Crystal & Case & Method & Remark & E$_V$(doped) − E$_V$(undoped) with the host cores aligned [eV] & Band-unfolding weight of the VBM state [%] & Percentage contribution of tin to the valence band maximum (VBM) [%] & Exchange splitting of the valence band maximum (minority minus majority spin) [eV] & ΔE$_C$ on doping (host-core aligned) [eV] & Conduction-band-edge spectral weight after doping [%] \\
\hline
GaN (space group P63mc) doped with 1.2×10²¹ cm⁻³ Sn (2.78% of the N sublattice) & periodic array of neutral dopants, at the undoped r2SCAN lattice, no spin-orbit coupling & TASK on r²SCAN geometries & not checked against measurements & -0.115 & 80 & 0.6 & 0.015 & 0.054 & 91 \\